Simulation summary

diamond-cubic Ge [Fd-3m], Ag on Ge's site, at the measured lattice, charge -2, spin 1/2, about Cs symmetry, nucleus: Ge with 4 Ge at 2.43 to 2.46 Å, 6.17 Å from the atom with the most spin
functional: r2SCAN on HSE06 geometries
remark: probably depends on the cell's size; sensitive to the k-mesh; the isotropic part lacks core polarization
isotropic ⁷³Ge hyperfine coupling a: -5.93 MHz
axial ⁷³Ge hyperfine coupling b (A∥ = a + 2b): -0.87 MHz